Calculated properties

Crystal & Symmetry & Case & Method & Remark & Result \\
\hline
Sn$_{2}$S$_{3}$Se & Pm & - & PBE+D3(BJ) & - & lattice parameter along the a axis 5.853 Å; lattice parameter b 3.708 Å; lattice constant c 6.414 Å; calculated density 4.921 g/cm^3; avg. NN distance r$_{NN}$ 2.604 Å; conventional unit cell angle β 90.02 deg \\
LaBiAl$_{2}$O$_{6}$ & I-42m & - & LDA & - & average electron effective mass 0.27 m_0 \\
CuCo$_{4}$AlSe$_{8}$ & F-43m & -1% [111] uniaxial strain & PBE & - & lattice parameter along the a axis 10.12 Å; calculated density 6.135 g/cm^3; avg. NN distance r$_{NN}$ 2.391 Å; shortest Co–neighbor distance in the first coordination shell 2.360 Å; longest Co bond length in the first coordination shell 2.436 Å; mean lateral strain ε$_{lat}$ 0.277 % \\
InGa$_{2}$As$_{2}$Sb & P3m1 & +3% equibiaxial strain in (0001) & PBEsol & doubtful & density of states within about 0.2 eV of the Fermi energy 0.039 states/eV per atom \\